{"formula": "CsSrP", "sg": "P4/nmm", "case": "on the lattice of CsCaP", "xc": "HSE", "bulk modulus [GPa]": 30}
{"formula": "BaYNaTe₃", "sg": "#63", "case": "lattice fixed to that of BaYAgTe₃", "xc": "PET-OMAD-S (machine-learned potential)", "bulk modulus [GPa]": 40}
{"formula": "Nb₂WAl", "sg": "#123", "xc": "GGA-PBEsol", "bulk modulus [GPa]": 192}
{"formula": "AuSnBi", "sg": "#215", "xc": "GGA-PBEsol", "bulk modulus [GPa]": 75}
{"formula": "SiGe", "sg": "P-4m2", "xc": "GFN1-xTB (tight binding)", "bulk modulus [GPa]": 77}
{"formula": "Nb₂TaMo", "sg": "#225", "xc": "r²SCAN", "bulk modulus [GPa]": 206}
{"formula": "rock-salt indium monotelluride", "case": "under 1.5 GPa", "lab value": "InTe (6-coordinate, Fm-3m) at ambient pressure: bulk modulus 69.7 GPa", "xc": "SG4", "bulk modulus [GPa]": 58}
{"formula": "Ta₂MoO₆", "sg": "#162", "xc": "MACE-MPA-0 (machine-learned potential)", "bulk modulus [GPa]": 171}